Computed values

At the LDA level, ordered Cs$_{1.5}$Li$_{1.5}$As (R$\bar{3}$m) (remark: doubtful) shows a hole eff. mass (directional harmonic avg.) of 2.047 mₑ.
According to r²SCAN, GdGaO3 (R-3c) (remark: doubtful) has a hole eff. mass (directional harmonic avg.) of 1.779 mₑ.
At the TASK level, HfN2O6F2 (P-3m1) (remark: doubtful) shows a hole eff. mass (directional harmonic avg.) of 2.427 mₑ.
At the PBEsol level, Pb$_{4}$GeSe$_{2}$Te$_{3}$ (R3m) (remark: doubtful) shows a hole eff. mass (directional harmonic avg.) of 0.114 mₑ.
At the LDA level, Mg$_{2}$BaSeS$_{2}$ (Immm) shows a hole eff. mass (directional harmonic avg.) of 0.416 mₑ.
At the HSE06 level, SnSrSeO$_{6}$ (P312) (remark: doubtful) shows a hole eff. mass (directional harmonic avg.) of 5.305 mₑ.
At the r²SCAN level, Rb2LiTeH (P4/mmm) shows a hole eff. mass (directional harmonic avg.) of 0.642 mₑ.
According to HISS, AgMg2InO4 (I-42m) (remark: doubtful) has a hole eff. mass (directional harmonic avg.) of 1.923 mₑ.
According to PBEsol, K$_{4}$FrBr$_{5}$ (Immm) (remark: doubtful) has a hole eff. mass (directional harmonic avg.) of 0.930 mₑ.
According to mTASK, CdCa$_{2}$Se$_{2}$F$_{2}$ (P$\bar{4}$m2) (remark: doubtful) has a hole eff. mass (directional harmonic avg.) of 0.972 mₑ.
According to PBEsol, Al$_{2}$InP$_{2}$As (P3m1) has a hole eff. mass (directional harmonic avg.) of 0.246 mₑ, a Hill shear modulus of 38.24 GPa, a Young's modulus (Voigt–Reuss–Hill average) of 98.01 GPa, a single-crystal elastic constant C11 of 133.2 GPa and a single-crystal elastic constant C12 of 49.46 GPa.
At the BLYP level, K3In2Br5 (I4/mmm) shows a hole eff. mass (directional harmonic avg.) of 0.528 mₑ, a Hill shear modulus of 7.92 GPa, a Young's modulus (Voigt–Reuss–Hill average) of 20.56 GPa, a single-crystal elastic constant C11 of 27.01 GPa and a single-crystal elastic constant C12 of 15.46 GPa.
At the r²SCAN level, ordered Ba$_{0.5}$Sr$_{0.5}$Ga$_{2}$O$_{4}$ (F$\bar{4}$3m) shows a hole eff. mass (directional harmonic avg.) of 2.193 mₑ and a Γ-point frequency of the computational cell's topmost phonon branch of 730.9 cm-1.
At the r²SCAN level, Ac$_{4}$SeS$_{3}$Br$_{4}$ (I$\bar{4}$2m) shows a hole eff. mass (directional harmonic avg.) of 0.873 mₑ, a Γ-point frequency of the computational cell's topmost phonon branch of 269.1 cm-1 and a ΔH$_{mix}$ relative to AcSBr (P4/nmm) and AcSeBr (P4/nmm) of 3.806 meV per atom.
According to optB86b-vdW, CdSb$_{2}$ (Pna2$_{1}$) has a hole eff. mass (directional harmonic avg.) of 0.335 mₑ.
At the PBEsol level, CaSF (C2/m) (remark: doubtful: it relaxed to a cell whose proportions differ from the given one's by over 8%) shows a hole eff. mass (directional harmonic avg.) of 1.057 mₑ, a Hill shear modulus of 19.85 GPa, a Young's modulus (Voigt–Reuss–Hill average) of 54.08 GPa and a Hill-averaged Poisson ratio of 0.362.